the coincidence interface of Ir(111) with N-terminated WC-type TaN(0001), matched at 16:13 surface cells, rotated by 13.9°, TaN strained by 2.7% and 2.7% by r2SCAN meta-GGA (remark: not checked against measurements; an idealized interface; its electronic or magnetic state is unsure) => work of cleaving inside the Ir, leaving its interfacial layer attached 4.73 J/m²